Simulation summary

Compound & Case & Theory & Remark & Core-level Ru 3d5/2 binding energy (from the Fermi level, calibrated to one measured line) [eV] & Core-level Ru 3d5/2 binding-energy shift (relative to the substrate's own line) [eV] & Initial-state part of the Ru 3d5/2 shift (relative to the substrate's own line) [eV] & Final-state (screening) part of the Ru 3d5/2 shift (relative to the substrate's own line) [eV] \\
\hline
Ru(0001), with a quarter layer of O in hcp hollows (2×2) & surface Ru atom (bonded to 9 Ru, and to Cl and Si of the adsorbate; 1.2 Å below the adsorbate-free surface's top heavy atom) beside reacted SiH3Cl (split into ClHSi (on O and Ru) and 2 × H (on Ru)), coverage 0.99 per nm² & r²SCAN ΔSCF on r²SCAN+rVV10 geometries & its lab check passed, but had no case like this; other products may be lower & 279.71 & -0.29 & -0.25 & -0.04 \\